formula; space group; functional; result
Cu5Rh7; P3m1; PET-OMat-S (machine-learned potential); "C44 54.71 GPa; ν (Hill average) 0.326; isotropic aggregate V_P 5.221 km s⁻¹; shear sound speed (polycrystalline) 2.651 km s⁻¹; θ_D from the mean sound velocity 372.9 K"
Hf₂Zr₂NbN₅; R3̄m; r2SCAN+SOC; ΔH_f -1.8 eV per atom